Calculated properties

Compound & Space group & Method & Computed minimum direct band gap [eV] \\
\hline
TiSiO₄ & I4̄, tetragonal & PW91 & 4.237 \\